First-principles data

At the the study of doping limits (r2SCAN, against HSE06's band edges) level, Cu₄In₃Si₄BS₁₆ in #81 shows a p-type Fermi level limit above E_v of 1.39 eV, an n-type Fermi-level limit below E_C of 1.64 eV and a minimum of the electron and hole doping limits of 1.39 eV.
At the r2SCAN level, FeCoNi2Rh3Zn3 in R3m shows a magnetization M of 0.77 Bohr magnetons per atom.
At the r2SCAN+rVV10 level, RbScTe₂ in #140 shows a ΔE_f of -1.33 eV per atom.
At the r2SCANh level, ordered In₀.₅Al₁.₅O₃ in #146 shows a mean atomic volume of 9.3 Å3/atom.
According to r2SCAN, KIrS2 in P-3m1 has a calculated minimum vertical gap between the valence and conduction bands of 1.70 eV and a calculated band-gap energy (incl. SOC) of 1.59 eV.
At the PBEsol level, the Ni₂CuZn₂Si(110) surface in #123 (spin-restricted) shows a WF of 4.80 eV.
According to r2SCAN, with faces that a learned potential relaxed and DFT didn't, Tm6RuTe2 in P-62m (face: (0 0 1)) has a 5 nm particle formation energy from slabs optimized with a machine learning potential rather than DFT of -0.643 eV per atom.
According to r2SCAN, K4Bi3SbO12 in R3 has a ΔE_f of -1.41 eV per atom.
At the r2SCAN level, Sr₂Si₅N₈ in #62 shows a mass per unit volume of 3.90 g/cm3, a decomposition energy (negative if stable) of -47 meV atom⁻¹ and an E_coh per atom of 5.74 eV per atom.
At the r2SCAN+rVV10 level, K₂MgP₂S₆ in #14 shows a magnetization M of 0.00 Bohr magnetons per atom.
At the vdW-DF-cx level, MgTiN2 in I41/amd shows a ΔE_f of -1.48 eV per atom.
At the r2SCAN level, the ZnHf₆N₃(302̄) surface in #11 shows a surface energy per unit area of 1.86 J/m2.
According to HSE06, Sm2O3 in Ia-3 (remark: 4f levels left out) has a calculated electronic band gap of 5.26 eV. In experiments on it, the band gap is 5.0 eV (cubic).
At the r2SCAN+rVV10 level, Zn₂Al₃Sb₃Te₂ in #5 shows a mass per unit volume of 4.80 g/cm3, a decomposition energy (negative if stable) of 28 meV atom⁻¹ and an E_coh per atom of 3.13 eV per atom.
According to r2SCAN, the NiPd₃Cu₂In₂(201̄) surface in #12 (spin-restricted) has a surface energy per unit area of 1.52 J/m2.
At the r2SCAN+rVV10 level, K3NaIr8Zn4Ge8 in P4mm shows a ΔE_f of -0.30 eV per atom.
At the r2SCAN level, Hf₄Zr₂Sn₃N₄ in #156 shows a mass per unit volume of 10.46 g/cm3, a decomposition energy (negative if stable) of 93 meV atom⁻¹, an E_coh per atom of 6.34 eV per atom and a density of states at the Fermi energy of 0.25 per eV per atom.
At the r2SCAN+rVV10 level, the Cs₃SbS₄(230) surface in #62 (remark: perhaps lowered by a distortion) shows a surface energy per unit area of 0.31 J/m2.
At the r2SCAN+rVV10 level, the neutral tellurium vacancy in Ba₂HgTe₂ in #129 shows a net moment change per monovacancy (ΔM_vac) of 0.00 μ_B.
According to r2SCAN, Ni3IrAs3Se5 in P1 has a mean atomic volume of 17.5 Å3/atom.
At the r2SCAN level, Ti₂RuAg₂ in #139 shows a mass per unit volume of 8.44 g/cm3, a decomposition energy (negative if stable) of 123 meV atom⁻¹, an E_coh per atom of 4.52 eV per atom and a density of states at the Fermi energy of 0.79 per eV per atom.
At the r2SCAN+rVV10 level, NaHf₄AlSb₂N₂ in #194 shows a magnetization M of 0.00 Bohr magnetons per atom.
According to r2SCAN, Ba₆V₃SbO₁₆ in #160 has a mass per unit volume of 5.31 g/cm3, a decomposition energy (negative if stable) of 22 meV atom⁻¹ and an E_coh per atom of 5.79 eV per atom.
According to r2SCAN, the CaZnO₂(101) surface in #62 has a valence band maximum below the vacuum level of 4.64 eV.
At the r2SCAN level, Li₄Ta₇PoO₂₂ in #148 shows an incompressibility of 148 GPa.
According to PBEsol, Zr15WO9N16 in R3 has a shear modulus of 94 GPa and a Young modulus of 245 GPa.
According to HSE06, Mg2NBr in Pna21 has a calculated electronic band gap of 3.17 eV.
At the r2SCAN+rVV10 level, CaY₂Th₄Se₁₂ in #162 shows a mean atomic volume of 32.1 Å3/atom.
According to r2SCAN, Ti4TcO10 in I41/a has a mean atomic volume of 11.6 Å3/atom.
At the r2SCAN+rVV10 level, ordered K₁.₅Na₀.₅TeO₃ in #147 shows a mean atomic volume of 18.3 Å3/atom.
According to r2SCAN+rVV10, ordered Mg₀.₅Cd₀.₅GeAs₀.₅P₁.₅ in #1 has a ΔE_f of -0.26 eV per atom.
At the r2SCAN level, CsSc₂₁B₂₄Sb₆N₆ in #189 shows a mass per unit volume of 4.40 g/cm3, an E_coh per atom of 5.88 eV per atom and a density of states at the Fermi energy of 0.243 per eV per atom.